Simulation summary

Hf2PtNiGe2 in P-4m2 by SevenNet-l3i5+D3(BJ) (machine-learned potential) -> volume 17.8 Å³ per atom
Mg2Hg2Se3Te in P3m1 by DFT (LDA) (remark: doubtful: it includes the strain energy of another functional's geometry) -> ΔEf -0.61 eV per atom